Q: What does r²SCAN give for an O atom (bonded to 3 In and 1 Ga; 2.47 Å from the defect) at interstitial H (charge -1; as H on metal; nearest metals In at 1.9 Å, Zn at 1.9 Å, In at 2.3 Å, Ga at 3.1 Å and In at 3.3 Å) in low-density amorphous structure of InGaZnO$_{4}$ at 4.75 grams per cubic centimetre (remark: not checked against measurements; a learned potential made the glass; usually not the lowest form at this charge; includes a lasting rearrangement of the glass; without the cell's charged background, about 0.2 eV higher per unit of positive charge; with the core hole its sign may differ)?
A: The O 1s BE shift (initial state only) vs. mean O BE of the defect-free film is 0.02 eV and the initial-state chemical shift of the O 1s XPS binding energy from the same atom's defect-free value is 0.03 eV.